compound  symmetry  system  theory  result
MnFe2Co  P2/m  Ni substituting for Fe, 12.5% Ni  r²SCAN  electronic DOS in a window of about ±0.4 eV centered on the Fermi energy 0.575 states/eV per atom; spin polarisation near the Fermi level -38.37 %; total spin magnetic moment of the cell 40.28 μ_B; largest atomic spin magnetic moment 3.291 μ_B
Ru₅Si₃  Pbam  neutral ruthenium vacancy defect (Vac_Ru) (next to 8 Ru and 6 Si), 32-atom host supercell  vdW-DF2  electronic DOS in a window of about ±0.4 eV centered on the Fermi energy 0.703 states/eV per atom
VNbTi₂Ta₄B₈  C2/m  -  vdW-DF-cx  electronic DOS in a window of about ±0.4 eV centered on the Fermi energy 0.253 states/eV per atom
CuAl(11-20) surface  P-6m2  5.5 Å thick  PBE  work function Φ 4.04 eV
4H-Ge(0001) surface  P6₃/mmc  H-passivated thin film, t = 13.4 Å  PBE  centre-to-centre vertical distance between the film's highest and lowest atoms other than hydrogen 10.72 Å; shortest distance between non-H atoms 2.479 Å
ScInAl2O6  R3  -  PBEsol  orientationally averaged effective hole mass (harmonic average) 1.633 m_e; G_Hill 97.06 GPa; polycrystalline Young's modulus (Hill) 251.3 GPa; c11 357.5 GPa; c12 159.2 GPa; c13 120.0 GPa
half-Heusler SnNiHf(1 1 0) surface  -  10.8 Å thick  PBEsol  work function Φ 4.32 eV
Cu2Sb-type AlMnGe(1 0 0) surface  -  7.7 Å thick  PBEsol  electronic DOS in a window of about ±0.2 eV centered on the Fermi energy 0.641 states/eV per atom; spin polarisation near the Fermi level -10.19 %; largest atomic spin magnetic moment 2.591 μ_B